DFT results

Within DD-PBE0 on HSE06 geometries, a Mn–Ge defect pair (Mn_Ga–Ge_Ga) in GaN (charge +1, spin 2, about C1 symmetry, nucleus: Ga with 4 N at 1.93 to 1.95 Å, 3.21 Å from the atom with the most spin) is found to have a ⁶⁹Ga quadrupole coupling constant of 2.75 MHz and a local spin population from Voronoi analysis of 0.013 electrons.